Simulation summary

PW91 gives tetragonal Cd2AsH (P4/mmm) a formation energy of 0.20 eV/atom.

GGA-PBEsol gives monoclinic Ni4In3Si3 (Pm) a formation energy of -0.26 eV/atom.

GGA-PBEsol gives monoclinic Ta2W2Mo3 (C2/m) a formation energy of -0.10 eV/atom.

SCAN predicts that tetragonal CdPbO2 (P4mm) (remark: doubtful: it includes the strain energy of another functional's geometry) has a formation energy of -1.02 eV/atom.